Calculated properties

Ni<sub>3</sub>Co(001) [Pmma] | r²SCAN | work function φ 4.75 eV